DFT results

With r2SCAN+rVV10, we obtain for a C atom (bonded to H and 2 C) of intact adsorbed hexafluoroacetylacetone (enol) on clean bixbyite In2O3(111) surface (adsorbate coverage of 0.56 per nm²) an interatomic distance between bonded C and H atoms of 1.08 Å, a C-C bond length (min) of 1.35 Å, a length of the longest carbon–carbon bond of 1.49 Å and a Δz above the uppermost heavy atom of the adsorbate-free surface of 1.9 Å.
Calculations on an ordered monolayer of the carboxylic acid C12H24O2 (R-COOH → RCOO* + ½ H2, R = undecyl) on clean silver (111) surface (molecules packed at 4.63 per nm², 1 to a cell) with optB88-vdW on rev-vdW-DF2 geometries (remark: not checked against measurements; noisy by about 0.05 eV) yield a WF of the uncoated surface of 4.80 eV.